Task: estimate the HSE06-D3(BJ)//r²SCAN+rVV10 result for the reaction O-[C4H12NSi]* + HfCp2Cl2 → O-Hf(C5H5)2Cl* + [C4H12NSi]Cl (HfCp2Cl2 = dichlorobis(cyclopentadienyl)hafnium) at a full inhibitor layer of bis(dimethylamino)dimethylsilane (bound by SiMe2(NMe2)2 + H* → SiC4H12N* + C2H7N; 2.1 per nm²), less one molecule per cell, on amorphous SiO2 surface bearing 4.1 OH groups per nm² (simulation cell cross-section 1.45 nm²) (remark: not checked against measurements; a spectator ligand has slipped on or left its metal; one patch of a glass that a learned potential made; the reference layer relaxed to a lower form; the slab has a lower form).
Answer: transition-state energy (relative to the separated reactants) 2.20 eV and activation barrier (from the adsorbed state) 3.19 eV